{"compound": "TaNbC", "space_group": "C2/m", "method": "DFT (r2SCAN)", "resistivity times mean free path along worst axis [×10⁻¹⁶ Ω m²]": 26.1}
{"compound": "ThMgZn4", "space_group": "P6/mmm, No. 191", "method": "DFT (r2SCAN)", "resistivity times mean free path along worst axis [×10⁻¹⁶ Ω m²]": 17.6}
{"compound": "Y5Si2B8", "space_group": "P4/mbm, No. 127", "method": "DFT (r2SCAN)", "resistivity times mean free path along worst axis [×10⁻¹⁶ Ω m²]": 32.0}
{"compound": "CrMnPd4Ga2", "space_group": "P4/mmm", "method": "DFT (r2SCAN)", "resistivity times mean free path along worst axis [×10⁻¹⁶ Ω m²]": 17.4, "spin polarisation of current [%]": 54}
{"compound": "Cu3CoO6", "space_group": "Cmmm, No. 65", "method": "r2SCAN+U", "resistivity times mean free path along worst axis [×10⁻¹⁶ Ω m²]": 53.1, "spin polarisation of current [%]": 9}
{"compound": "La2Rh3PdSn4", "space_group": "P-4m2, No. 115", "method": "DFT (r2SCAN)", "resistivity times mean free path along worst axis [×10⁻¹⁶ Ω m²]": 40.7}
{"compound": "ScRhAu2", "space_group": "I-4m2", "method": "DFT (r2SCAN)", "resistivity times mean free path along worst axis [×10⁻¹⁶ Ω m²]": 17.9}
{"compound": "Y6RhS5", "space_group": "C2/m, No. 12", "method": "DFT (r2SCAN)", "resistivity times mean free path along worst axis [×10⁻¹⁶ Ω m²]": 32.2}
{"compound": "PbNb3S6", "space_group": "P63/mcm, No. 193", "method": "DFT (r2SCAN)", "resistivity times mean free path along worst axis [×10⁻¹⁶ Ω m²]": 732}
{"compound": "Zr3Cu4Ge4", "space_group": "Immm", "method": "DFT (r2SCAN)", "resistivity times mean free path along worst axis [×10⁻¹⁶ Ω m²]": 22.4}
{"compound": "YbThGe2O7", "space_group": "C2, No. 5", "method": "DFT (r2SCAN)", "resistivity times mean free path along worst axis [×10⁻¹⁶ Ω m²]": 278}
{"compound": "Sc4Rh2PdCu", "space_group": "R-3m, No. 166", "method": "DFT (r2SCAN)", "resistivity times mean free path along worst axis [×10⁻¹⁶ Ω m²]": 11.6}
{"compound": "MgTi3Ir4", "space_group": "R-3m, No. 166", "method": "DFT (r2SCAN)", "resistivity times mean free path along worst axis [×10⁻¹⁶ Ω m²]": 15.0, "spin polarisation of current [%]": 69}
{"compound": "Ba2PdAl4Si3", "space_group": "P-4m2", "method": "DFT (r2SCAN)", "resistivity times mean free path along worst axis [×10⁻¹⁶ Ω m²]": 116}
{"compound": "ScCu2Zn2", "space_group": "I4/mmm, No. 139", "method": "DFT (r2SCAN)", "resistivity times mean free path along worst axis [×10⁻¹⁶ Ω m²]": 10.4}
{"compound": "Y3Pd4As4", "space_group": "Immm, No. 71", "method": "DFT (r2SCAN)", "resistivity times mean free path along worst axis [×10⁻¹⁶ Ω m²]": 56.8}
{"compound": "Nb4ZnGaC2", "space_group": "P-6m2, No. 187", "method": "DFT (r2SCAN)", "resistivity times mean free path along worst axis [×10⁻¹⁶ Ω m²]": 58.8}
{"compound": "Eu3OsO7", "space_group": "Cmcm, No. 63", "method": "DFT (r2SCAN)", "resistivity times mean free path along worst axis [×10⁻¹⁶ Ω m²]": 306, "spin polarisation of current [%]": 92}
{"compound": "Ti3Ir2Zn", "space_group": "P-3m1", "method": "DFT (r2SCAN)", "resistivity times mean free path along worst axis [×10⁻¹⁶ Ω m²]": 15.8}
{"compound": "Ba3Au3Ga2", "space_group": "Cmcm, No. 63", "method": "DFT (r2SCAN)", "resistivity times mean free path along worst axis [×10⁻¹⁶ Ω m²]": 42.5}
{"compound": "ordered Ta0.5Nb0.5Mo3", "space_group": "Amm2, No. 38", "method": "DFT (r2SCAN)", "resistivity times mean free path along worst axis [×10⁻¹⁶ Ω m²]": 11.0}
{"compound": "Ti2MoNi", "space_group": "P4/mmm", "method": "DFT (r2SCAN)", "resistivity times mean free path along worst axis [×10⁻¹⁶ Ω m²]": 15.5}
{"compound": "MgAg6Sn2", "space_group": "P42/mnm, No. 136", "method": "DFT (r2SCAN)", "resistivity times mean free path along worst axis [×10⁻¹⁶ Ω m²]": 15.3}
{"compound": "Zr3MnNi8", "space_group": "R3m", "method": "DFT (r2SCAN)", "resistivity times mean free path along worst axis [×10⁻¹⁶ Ω m²]": 28.4, "spin polarisation of current [%]": 11}